We ran DFT-r2SCAN on an O atom (bonded to 1 In and 3 Zn; to 1 In and 2 Zn without the defect; 2.38 Å from the defect) at an O vacancy holding two H (charge 0; as two H on metals; the missing O was bonded to 1 In, 1 Ga and 1 Zn; nearest metals Ga at 1.8 Å, Zn at 2.2 Å, In at 2.3 Å, Zn at 2.8 Å and Ga at 3.6 Å) in amorphous InGaZnO4 (remark: such values missed their lab check; a learned potential made the glass; includes a lasting rearrangement of the glass) and found that its NQCC C_Q for ¹⁷O is -3.48 MHz and its electric-field-gradient (EFG) asymmetry η is 0.66.